Simulation summary

Crystal, System, Theory, Remark, Energetically favoured charge state with the Fermi level at the valence-band maximum of single-layer MoS2 [e], Lowest-energy charge state when the Fermi level is at the conduction band edge of the MoS2 monolayer [e]
S on O's site near the interface of amorphous HfO2 on monolayer MoS2, "1.4 Å into the amorphous HfO2 from interface 2, at a site bonded to 4 Hf", TASK, one site in one model; shallow levels aren't counted; includes a wider rearrangement of the stack, 2, 0.00
sulfur vacancy with an added hydrogen atom near the interface of amorphous SiO2 deposited on monolayer MoS2, 1.5 Å into the monolayer MoS2 from interface 1, HSE06+D3(BJ), one site in one model; shallow levels aren't counted, 1, -1
an S vacancy with added N near the interface of amorphous Al2O3 on monolayer MoS2, 1.5 Å into the monolayer MoS2 from interface 1, HSE06+D3(BJ), one site in one model; shallow levels aren't counted, 1, -1